Computed values

CoRh4 (space group I4/m), (110) surface, 4.2 Å thick
functional: PBEsol+SOC
magnetic moment per atom: 0.94 μ_B/atom

V2HfNb3GeSi2 (space group Amm2)
functional: r2SCAN
magnetic moment per atom: 0.31 μ_B/atom

HNiOCl (space group P63mc), (11-20) surface, 6.6 Å film
functional: PBEsol
magnetic moment per atom: 0.50 μ_B/atom

Ce2LiO3H (space group Immm)
functional: BEEF-vdW
magnetic moment per atom: 0.26 μ_B/atom

RuU2C2 (space group I4/mmm), (001) surface, 18.5 Å thick
functional: r2SCAN
magnetic moment per atom: 0.39 μ_B/atom

CrNb2Ta2N5 (space group I4mm)
functional: r2SCAN
remark: not the ground state
magnetic moment per atom: 0.30 μ_B/atom

Cu6Pt5Ni3Co2 (space group P1)
functional: LDA
magnetic moment per atom: 0.32 μ_B/atom

NiAgF2 (space group R-3m), (11-20) surface, 7.3 Å film
functional: PBEsol
magnetic moment per atom: 0.46 μ_B/atom

HfMnSb2 (space group P-3m1), (10-10) surface, 6.9 Å thick
functional: PBEsol
magnetic moment per atom: 0.89 μ_B/atom

Ir5Mn (space group Cmmm)
functional: r2SCAN
magnetic moment per atom: 0.35 μ_B/atom

MnNi5, (10-10) film, about 7 Å thick ({11-20} on the underlying hexagonal axes)
functional: vdW-DF-cx
magnetic moment per atom: 1.08 μ_B/atom

PdMnP (space group P4/nmm), (100) surface, 9.1 Å thick
functional: PBEsol
magnetic moment per atom: 0.72 μ_B/atom

MnWTa2 (space group Fm-3m), (110) surface, 11.1 Å thick
functional: HSE06
magnetic moment per atom: 0.40 μ_B/atom

EuAu2Ge2 (space group I4/mmm), (100) surface, 6.6 Å film
functional: r2SCAN
magnetic moment per atom: 1.40 μ_B/atom

Ni2NpGe2 (space group I4/mmm), (100) surface, 8.0 Å thick
functional: PBEsol
remark: not the ground state
magnetic moment per atom: 0.78 μ_B/atom

L21 AlMn2Ti
functional: LDA
magnetic moment per atom: 0.72 μ_B/atom

AgCu2Au2Ni4 (space group Cm)
functional: HISS
magnetic moment per atom: 0.42 μ_B/atom

NpI3 (space group P63/m)
functional: HISS
remark: not the ground state
magnetic moment per atom: 1.00 μ_B/atom

CoFe7 (space group Fm-3m)
functional: PBEsol
remark: doubtful
magnetic moment per atom: 0.38 μ_B/atom

CoMg4 (space group C2/c), (001) surface, 3.9 Å thick
functional: HISS
magnetic moment per atom: 0.38 μ_B/atom

Fe4La2AsPN2 (space group Amm2)
functional: PBEsol
remark: doubtful: it relaxed to a cell whose proportions differ from the given one's by over 8%
magnetic moment per atom: 0.01 μ_B/atom

HfCrFeAl (space group F-43m)
functional: mBEEF
remark: doubtful
magnetic moment per atom: 0.75 μ_B/atom

MnSrSi, (100)-oriented slab, slab thickness of about 10 Å, indexed in the ordered cell, Sr atoms nearest the surface replaced with Ba
functional: PBEsol
magnetic moment per atom: 0.74 μ_B/atom

Ni2Fe, (001)-oriented slab, slab thickness of about 9 Å
functional: r2SCAN
magnetic moment per atom: 1.50 μ_B/atom